DFT results

Within ωB97M-V/SMD//B3LYP-D4, the second transition state in the aqueous oxidation of the Ge-Ge bond of Ge(OH)3-GeH3 (a cluster model of germanium) by H2O2 with F⁻ (3 further explicit waters, etchant at 1 mol/L, its parts already together, multistep oxidation; at this point: Ge-O forms, Ge-Ge breaks, O-O breaks and 2 H transfers) (remark: probably too high, as this functional overestimates saddles with a long O-O bond) is found to have a Ge-Ge Wiberg bond order (bond to the leaving group) of 0.60, an IAO charge on the central Ge atom of 1.46 e and a partial charge on the leaving germanium from intrinsic atomic orbital analysis of 0.22 e.
Within ωB97M-V/SMD//B3LYP-D4, the second transition state in the aqueous cleavage of the Ge-Ge bond of Ge(GeH3)(OH)2-GeH3 (a cluster model of germanium) by F⁻ (no further explicit waters, etchant at 1 mol/L, associative path; at this point: Ge-Ge breaks) is found to have a Ge-Ge Wiberg bond order (bond to the leaving group) of 0.12, an IAO charge on the central Ge atom of 1.36 e and a partial charge on the leaving germanium from intrinsic atomic orbital analysis of -0.40 e.
the first intermediate in the aqueous cleavage of the Ge-Ge bond of Ge(OH)3-GeH3 (a cluster model of germanium) by F⁻ with NH4⁺ (3 further explicit waters, etchant at 1 mol/L, its parts already together, associative path; at this point: adduct) was studied in ωB97M-V/SMD//B3LYP-D4, where its Ge-Ge Wiberg bond order (bond to the leaving group) equals 0.90, its IAO charge on the central Ge atom equals 1.36 e, its partial charge on the leaving germanium from intrinsic atomic orbital analysis equals 0.25 e and its Ge-F Wiberg bond order (new bond) equals 0.36.